Computed values

formula	symmetry	system	theory	result
AuZn2LuTe4	R3m, No. 160	-	r2SCAN+rVV10	bulk modulus B 55 GPa
KBiTi2O6	P4mm	-	r²SCAN	net magnetization 0.00 Bohr magnetons per atom
ZnCu2Pt3H2	P-3m1, No. 164	-	r²SCAN	ρ 14.45 g/cc; formation energy ΔEcp relative to the most competing phases 206 meV per atom; atomisation energy per atom 3.91 eV per atom; DOS(EF) 0.33 per eV per atom
Mg8AgLu2LiS12	C2, No. 5	temperature: 300	Boltzmann equation in the hybrid HSE06	mean phonon thermal conductivity at 300 K from Boltzmann transport with the HSE06 hybrid functional 1.33 W/m-K; lowest directional lattice thermal conductivity at 300 K from the Boltzmann transport equation with HSE06 1.23 W/m-K; HSE06 Boltzmann-transport lattice thermal conductivity anisotropy (highest/lowest direction) at 300 K 1.14; average fractional linewidth Γ/ω at T = 300 K from the HSE06 phonon BTE 4.50 %